- an extra La atom in amorphous Al2SiO5, charge 0, mean over cells' lowest sites: DFT-r2SCAN (remark: not checked against measurements; a learned potential made the glass; charge or spin leaves the guest in some cells) solution energy referenced to bulk La -0.94 eV, E_sol (ref. free La atom) -4.87 eV
- organosilicate glass (SiCOH) with CH2 as a quarter of its bridges (modelled as Si32C16O48H32), one N2 molecule, at one cell's lowest site, centred 3.03 Å from the nearest atom of the undisturbed glass, closest contact N to H 2.81 Å: PBE0-D3(BJ) on r2SCAN+rVV10 geometries (remark: not checked against measurements; the glass is a bond-switching model) incorporation energy relative to the isolated gas species (negative if bound) -0.28 eV
- an extra Ru atom in amorphous Y2Si2O7, charge +3, Fermi level at mid-gap, mean over cells' lowest sites: HSE06 on r2SCAN geometries (remark: not checked against measurements; a learned potential made the glass) E_sol (ref. free Ru atom) -2.12 eV
- fluorosilicate glass (SiOF) with 7% F (modelled as Si36F8O68), one HF molecule, at one cell's lowest site, centred 2.61 Å from the nearest atom of the undisturbed glass, closest contact H to O 1.71 Å: r2SCAN on r2SCAN+rVV10 geometries (remark: not checked against measurements; the glass is a bond-switching model) incorporation energy relative to the isolated gas species (negative if bound) -0.34 eV
- amorphous SiN:H network in which H makes up 20% of the atoms (Si44N62H26 cell), one Xe atom, min.-energy site, 1 cell, d(center–nearest atom) = 2.87 Å in pristine glass, min. contact d(Xe···H) = 2.88 Å: PBE0-D3(BJ) on r2SCAN+rVV10 geometries (remark: not checked against measurements; the glass is a bond-switching model) incorporation energy relative to the isolated gas species (negative if bound) -0.59 eV
- hexagonal WC (P-6m2), silicon-on-carbon substitution: optB86b-vdW on r2SCAN geometries (remark: not checked against measurements) dissolution energy of Si with bulk Si and diamond as reference states 3.51 eV
- Ti2AlN (P63/mmc), interstitial Ru: RPBE on r2SCAN geometries (remark: not checked against measurements) solution energy of Ru relative to bulk Ru 1.54 eV
- reduced-density amorphous SiO2, one Ne atom, min.-energy site, 1 cell, d(center–nearest atom) = 3.07 Å in pristine glass, min. contact d(Ne···O) = 3.08 Å: rev-vdW-DF2 on r2SCAN+rVV10 geometries (remark: not checked against measurements; the glass is a bond-switching model) incorporation energy relative to the isolated gas species (negative if bound) -0.08 eV